A two-dimensional structure of Bi2SeS2 was studied in PBE, where its ionization potential (IP) equals 5.10 eV. Within HSE06@PBE, a sheet of ZrSSe (-0.8% biaxial strain in its plane) is found to have an ionization potential (IP) of 6.12 eV. A two-dimensional structure of ordered W0.25Mo0.75S2 was studied in PBE, where its ionization potential (IP) equals 5.85 eV. A two-dimensional structure of BSb was studied in PBE, where its ionization potential (IP) equals 4.51 eV. A two-dimensional structure of InSb3Se2Te4 was studied in LDA (remark: doubtful), where its ionization potential (IP) equals 5.21 eV. A sheet of PtO2 was studied in HSE06, where its ionization potential (IP) equals 8.38 eV. A two-dimensional structure of GeBi2Te4 (uniaxially strained in-plane by -0.5%, normal to a shortest lattice vector) was studied in PBE (remark: doubtful), where its ionization potential (IP) equals 4.61 eV. A two-dimensional structure of BiSbTe3 (ε_biax = +1.6% in plane) was studied in PBE+rVV10L, where its ionization potential (IP) equals 5.21 eV. A two-dimensional structure of indium gallium selenide (InGaSe3) (uniaxially strained in-plane by -2%, normal to a shortest lattice vector) was studied in PBE (remark: doubtful), where its ionization potential (IP) equals 6.12 eV. Within HSE06@PBE, a two-dimensional structure of CdSeMoO6 is found to have an ionization potential (IP) of 9.66 eV. Within HSE06@PBE, a two-dimensional structure of ordered GeSe0.5Te0.5 (ε_biax = +1.5% in plane) is found to have an ionization potential (IP) of 4.56 eV. Within SCAN, a two-dimensional structure of ordered W0.5Mo0.5Te2 is found to have an ionization potential (IP) of 4.89 eV.